| Crystal | System | Method | Remark | Isotropic part of the ¹⁷O hyperfine tensor [MHz] | Axial component of the ¹⁷O hyperfine tensor, (A∥ − A_iso)/2 [MHz] | Quadrupolar coupling constant χ of oxygen-17 [MHz] | Voronoi spin population of the atom [electrons] |
|---|---|---|---|---|---|---|---|
| monoclinic HfO2 | complex formed by a Si atom occupying a Hf lattice site and a Li interstitial (Si_Hf–Li_i), charge 0, spin 1/2, about C1 symmetry, nucleus: O with 1 Si at 1.67 Å and 2 Hf at 2.14 to 2.15 Å, 1.67 Å from the atom with the most spin | PBEsol on HSE06 geometries | this charge is never the stable one | -25.2 | -8.34 | 2.44 | 0.050 |